Compound; System; Theory; Remark; BDE at 0 K [eV]
gas-phase dissociation Fe(chd)(CO)3 → Fe(chd)(CO)2 + CO; chd: 1,3-cyclohexadiene; ωB97M-V//ωB97X-D3(BJ); "not checked against measurements; a ground state's spin is unsure"; 1.75
gas-phase dissociation Sc(OH)(OiPr)2 → Sc(OH)(OiPr) + OiPr; -; B2GP-PLYP-D3(BJ)//ωB97X-D3(BJ); not checked against measurements; 5.06
gas-phase dissociation InF3(NCMe) → InF3 + MeCN; NCMe: acetonitrile; CCSD(T)//ωB97X-D3(BJ); not checked against measurements; 1.14
gas-phase dissociation SbCl3(PMe3) → SbCl2(PMe3) + Cl; -; r2SCAN-D4//ωB97X-D3(BJ); not checked against measurements; 3.35
the gas-phase dissociation La(SMe)3 → La(SMe)2 + SMe; -; CCSD(T)//ωB97X-D3(BJ); not checked against measurements; 3.84
gas-phase dissociation Hf(SiH3)(NMe2)3 → Hf(SiH3)(NMe2)2 + NMe2; -; ωB97M-V//ωB97X-D3(BJ); not checked against measurements; 4.43
gas-phase dissociation PMe2(SiMe3) → PMe2 + SiMe3; -; CCSD(T)//ωB97X-D3(BJ); not checked against measurements; 3.09
the gas-phase dissociation Pt(MeCp)HMe2 → PtHMe2 + MeCp; -; r2SCAN-D4//ωB97X-D3(BJ); not checked against measurements; 3.14
gas-phase dissociation NbCl5(PMe3) → NbCl5 + PMe3; -; r2SCAN-D4//ωB97X-D3(BJ); not checked against measurements; 1.27
gas-phase dissociation SePhCl → SePh + Cl; -; r2SCAN-D4//ωB97X-D3(BJ); not checked against measurements; 2.47
gas-phase dissociation GeCl2(NMe2) → GeCl2 + NMe2; -; CCSD(T)//ωB97X-D3(BJ); not checked against measurements; 1.29
unimolecular gas-phase decomposition of SiF3(OAc) to SiF3 + OAc; -; CCSD(T)//ωB97X-D3(BJ); not checked against measurements; 5.49
unimolecular gas-phase decomposition of CoBr(CO)3 to CoBr(CO)2 + CO; -; CCSD(T)//ωB97X-D3(BJ); "not checked against measurements; some of this molecule's thresholds have a large triples correction; a ground state's spin is unsure"; 1.08
gas-phase dissociation Ni(CO)2(CNMe) → Ni(CO)2 + CNMe; CNMe: methyl isocyanide; CCSD(T)//ωB97X-D3(BJ); "not checked against measurements; some of this molecule's thresholds have a large triples correction"; 1.67
gas-phase dissociation Pd(OH)(Me-amd) → Pd(Me-amd) + OH; Me-amd: N,N'-dimethylacetamidinato; r2SCAN-D4//ωB97X-D3(BJ); not checked against measurements; 3.18
gas-phase dissociation NbCl5(NHMe2) → NbCl4(NHMe2) + Cl; -; PBE0-D3(BJ)//ωB97X-D3(BJ); not checked against measurements; 2.88